First-principles data

With PBE0-D3(BJ), we obtain for the gas-phase reaction CH3CH2N(CH3)CH3 → HN(CH3)2 + C2H4 (remark: not checked against measurements) a ΔH_298K of reaction of 99.9 kJ mol⁻¹ and a ΔS_rxn (298 K, 1 bar) of 158 J/(mol K).

Calculations on La on Cu's site in amorphous Cu50Ta50 (mean over sites) with DFT-r2SCAN (remark: not checked against measurements; a learned potential made the glass; only 1 site gave a value; sites were chosen for an easy hop of the host's atom) yield a barrier to jump into a neighbouring Cu vacancy of 0.18 eV.

Calculations on a C atom (bonded to 2 H and 2 C; one of 2 alike) of intact adsorbed BuNH2 on bare Co(0001) (coverage 1.19 per nm²) with r2SCAN on r2SCAN+rVV10 geometries (remark: the hole is probably overscreened in this small cell) yield a Bader charge on core-ionised C, counting the hole's positive charge of -1.09 e and a change in adsorbate Bader electron population from the ground state to the core-hole state (overestimates electron transfer) of 0.35.

Calculations on germanium (space group Fd-3m) substitutionally doped with vanadium to 3.4×10²⁰ atoms/cm³ (0.781 atomic percent) (periodic array of neutral dopants, at the undoped r2SCAN lattice, conduction band edge taken at L) with DFT-r2SCAN (remark: the same calculation in HSE06 missed its lab check) yield a spin-orbit-induced change in the Drude effective mass of the dopant-free host with the same number of holes in rigid bands of 18 %.

With HSE06 ΔSCF, we obtain for a Hf atom (bonded to 5 O at 1.89 to 2.20 Å; 2.8 Å into the amorphous HfO2 from the SiO2/HfO2 interface nearest the channel's lower face) in a stack of Si₀.₅Ge₀.₅(001) channel strained to Si with HfO₂/SiO₂ as gate dielectric (remark: atoms' shifts narrowly missed their lab check; one small model of the interface; the alloy is an ordered stand-in; a final state kept from drawing electrons into an empty level; the frozen core made Hf's shifts 21% too large in test molecules) a hafnium 4f binding energy minus its average over the interior of the amorphous HfO₂ layer of -0.06 eV.

With PBEsol on r2SCAN geometries, we obtain for K impurity in Ru₂Al₃ (I4/mmm, No. 139) (chemical-potential range limited by precipitation of the pure elements or by vacancies forming spontaneously, without other compounds as competing phases) (remark: the same calculation in r2SCAN missed its lab check; may not be converged with the cell's size; this route is in doubt) an equilibrium activation energy Q for diffusion via Ru vacancies in the Ru-rich limit, measured from its lowest-energy site of 5.76 eV and an activation energy for Ru-vacancy-mediated diffusion at equilibrium under Al-rich conditions, referenced to the most stable site of 3.02 eV.

With DFT-r2SCAN, we obtain for the vacancy–H complex (Va_{Si}–Hᵢ) in alpha-quartz SiO₂ (total spin moment of 1 μB in the -2 charge state and 0 μB in the -3 charge state, with a metastable structure in the -3 charge state) (remark: one charge is never the lowest (negative U); an unsure charge correction; this method missed its lab check) a (-2/-3) charge transition level above the VBM of 4.53 eV and a (-2/-3) charge transition level below the CBM of 2.07 eV.

With r2SCAN+rVV10, we obtain for a short-circuited metal-insulator-metal stack (metal: Pt(111), insulator: wurtzite Al₀.₆₇Sc₀.₃₃N(0001)) (8 cation planes, ordered alloy with zigzag minority-cation chains, fcc Pt in-plane strained to the film, abrupt interfaces and one domain, metal atoms of the top electrode's first plane replaced by Nb, polarization pointing out of the film at the top interface) (remark: not checked against measurements) an average out-of-plane polar displacement of cations relative to anions in the bulk of 0.50 Å.

With optB88-vdW//rev-vdW-DF2, we obtain for Mo(CH₂CHCHCH₂) adsorbed on O-precovered Mo(110) with 8.0 O atoms per nm² (supercell area of 1.12 nm²) (remark: the same calculation in rev-vdW-DF2 missed its lab check on clean surfaces; it binds differently on the clean surface) an E_ads − E_ads(clean surface), positive if weaker of 1.34 eV.

Calculations on a T-phase (P42/nmc) HfO₂ (101) film with 6 layers of metal ions and vacuum on both sides (indexed on a 3.6 × 3.6 × 5.2 Å cell, with 2 H2O taken up on each face, doped with 2 Y for Hf and 1 O vacancy per 45 Å² cell, dopants in the outermost cation layer at the face with the lower vacuum level before doping) with LDA on r2SCAN+rVV10 geometries (remark: not checked against measurements; includes the doped film's leaving its phase) yield an E_sol (from bixbyite Y₂O₃, releasing m-HfO₂) of -0.663 eV per Y.

Calculations on an Ag interstitial (Agᵢ) in alpha-TeO₂ (P4₁2₁2, No. 92) with DFT-r2SCAN yield a silver Bader net charge at a total defect charge of +3 of 1.02 e, a silver Bader net charge at a total defect charge of +2 of 0.88 e, a silver Bader net charge at a total defect charge of +1 of 0.62 e and a silver Bader net charge at a total defect charge of -1 of 0.49 e.

Calculations on the Ga–La complex (GaZr–LaZr) in m-ZrO₂ (charge -1, spin 1/2, about C1 symmetry, nucleus: Zr with 7 O at 2.07 to 2.22 Å, 2.18 Å from the atom with the most spin) with DD-PBE0 on HSE06 geometries (remark: this charge is never the stable one; the isotropic part lacks core polarization) yield an axial hyperfine parameter b of ⁹¹Zr (defined by A∥ = a + 2b) of 0.27 MHz.